Simulation summary

| crystal | symmetry | case | method | remark | energy of formation [eV/atom] | experiment |
|---|---|---|---|---|---|---|
| rhombohedral ClINi | R3m | nanosheet, 1-layer slab | revPBE | doubtful: it includes the strain energy of another functional's geometry | -0.29 | - |
| hexagonal GaGeLi | P63mc | - | MACE-MPA-0 (machine-learned potential) | - | -0.25 | - |
| trigonal stannic oxide | P3221 | - | MS2 | doubtful: it includes the strain energy of another functional's geometry | -1.46 | SnO2 (rutile, P42/mnm): formation enthalpy = -138.8 kcal/mol |
| InSbTe3 | - | nanosheet | DFT (LDA) | doubtful: it includes the strain energy of another functional's geometry | -0.09 | - |
| tetragonal Ca2OPbSr | P4/mmm | - | MACE-MPA-0 (machine-learned potential) | - | -1.57 | - |
| tetragonal CHfN2Ti2 | I4/mmm | - | PW91 | doubtful: it includes the strain energy of another functional's geometry | -1.46 | - |
| MgZnSn2O6 | R3 | - | DFT-PBE | doubtful: it includes the strain energy of another functional's geometry | -1.78 | - |
| monoclinic O7STi3Zr | Cm | - | DFT (r2SCAN) | doubtful: it includes the strain energy of another functional's geometry | -3.05 | - |